crystal	system	theory	remark	energy of the solute at its most stable segregation site minus that at an interstitial site in bulk IrAl [eV]
interstitial fluorine at the Σ3 (111)[1-10] symmetric tilt GB in IrAl (CsCl structure type)	0.62 nm² per solute atom	RPBE	not checked against measurements	-2.79